formula & system & functional & remark & energy relative to 0.75 rock-salt SrO + 0.25 rock-salt BaO [meV per formula unit] \\
\hline
(001)-oriented rock-salt SrO/BaO superlattice & alternating 3 and 1 cation planes, zero stress & GGA-PBEsol & not checked against measurements & 55.9 \\